Calculations on a two-dimensional (2D) nanosheet of ordered Zn0.75Cd0.25Br2 (using the Zn3CoBr8 cell parameters) with DFT-HSE06 yield an electron affinity χ of 2.97 eV.

With DFT-PBEsol, we obtain for a two-dimensional (2D) nanosheet of Bi3SbTe6 (strained +0.8% along both in-plane axes) an electron affinity χ of 4.54 eV.

Calculations on a two-dimensional (2D) nanosheet of HfSnSSe3 (strained +3% along both in-plane axes) with DFT-HSE06 (remark: doubtful) yield an electron affinity χ of 5.71 eV.

Calculations on a two-dimensional (2D) nanosheet of MoTe2 (strained +2% along both in-plane axes) with LAK yield an electron affinity χ of 4.06 eV.

With DFT-r2SCAN, we obtain for a sheet of MoW3Se6Te2 (remark: doubtful) an electron affinity χ of 3.42 eV.

With HSE06@PBE, we obtain for a sheet of Sb3InSe2Te4 (+1.5% uniaxial strain in its plane, at right angles to a shortest lattice vector) (remark: doubtful) an electron affinity χ of 4.30 eV.

Calculations on a two-dimensional (2D) nanosheet of Bi2Sb4Se3Te6 (strained +4% along both in-plane axes) with DFT-HSE06 yield an electron affinity χ of 4.97 eV.

Calculations on a two-dimensional (2D) nanosheet of ordered MoSe0.5Te1.5 with DFT-PBEsol (remark: doubtful) yield an electron affinity χ of 3.92 eV.

With DFT-PBE, we obtain for a two-dimensional (2D) nanosheet of ordered W0.25Mo0.75O3 (remark: doubtful) an electron affinity χ of 7.07 eV.

With DFT-HSE06, we obtain for a two-dimensional (2D) nanosheet of CoBr2 an electron affinity χ of 3.89 eV.

With DFT-PBEsol, we obtain for a two-dimensional (2D) nanosheet of MoS2 (strained +2% along both in-plane axes) an electron affinity χ of 4.51 eV.

With rSCAN, we obtain for a two-dimensional (2D) nanosheet of Bi2Sb4Te9 an electron affinity χ of 4.42 eV.

Calculations on a two-dimensional (2D) nanosheet of ordered WTe1.5S0.5 with DFT-HSE06 (remark: doubtful) yield an electron affinity χ of 3.71 eV.

Calculations on a two-dimensional (2D) nanosheet of SnCdSe2 with DFT (LDA) (remark: doubtful) yield an electron affinity χ of 4.18 eV.

Calculations on a two-dimensional (2D) nanosheet of GaSe with rSCAN yield an electron affinity χ of 3.67 eV.

With HSE06@PBE, we obtain for a two-dimensional (2D) nanosheet of GeSb2SeTe3 (strained +1% along both in-plane axes) (remark: doubtful) an electron affinity χ of 4.40 eV.

Calculations on a two-dimensional (2D) nanosheet of GeI2 with PW91 yield an electron affinity χ of 3.92 eV.

Calculations on a two-dimensional (2D) nanosheet of GeSe with DFT-HSE06 yield an electron affinity χ of 3.17 eV.

With r2SCAN+rVV10, we obtain for a two-dimensional (2D) nanosheet of Sn3ZnO4 (strained +4.5% along both in-plane axes) (remark: doubtful) an electron affinity χ of 2.71 eV.

Calculations on a two-dimensional (2D) nanosheet of SnMgO2 (strained +1% along both in-plane axes) with DFT (LDA) (remark: doubtful: it relaxed to a cell whose proportions differ from the given one's by over 8%) yield an electron affinity χ of 3.06 eV.

Calculations on a two-dimensional (2D) nanosheet of Ge2PBr (strained -1% along both in-plane axes) with DFT-r2SCAN yield an electron affinity χ of 4.18 eV.

With DFT (LDA), we obtain for a two-dimensional (2D) nanosheet of TlI (strained +0.5% along both in-plane axes) an electron affinity χ of 2.87 eV.

Calculations on a sheet of Bi4Te3Se3 (+0.75% biaxial strain in its plane) with r2SCAN+D3(BJ) yield an electron affinity χ of 4.83 eV.

With DFT (LDA), we obtain for a two-dimensional (2D) nanosheet of CdNi2Br6 (in-plane uniaxial ε = +2%, ⊥ shortest lattice translation, other dimensions kept constant) an electron affinity χ of 5.43 eV.